## GaCoGe (space group #129), (100) facet, 3.9 Å film
HSE06 hybrid DFT results
electronic density of states near the Fermi level (within about 0.2 eV): 0.222 states/eV per atom
degree of spin polarisation around E_F: 8.16 %

## Hf2CuZn6 (space group P-3m1)
DFT (PBEsol) results
enthalpy of formation: -0.2 eV per atom

## Cu2Ti3 (space group #139)
HISS results
electronic density of states near the Fermi level (within about 0.2 eV): 0.683 states/eV per atom

## vacancy-ordered double perovskite cesium platinum iodide, Ba on the Cs site, 12.5% Ba
r2SCAN meta-GGA results
lattice parameter along the a axis: 11.44 Å
mean dopant–neighbour distance over the 12 closest atoms: 3.906 Å
relative change in volume per atom: -3.209 %